Crystal  Space group  Case  Functional  Surface energy [J/m²]
Ni3Si4(010) surface  C2/m, no. 12  5.4 Å thick layer  r²SCAN  1.85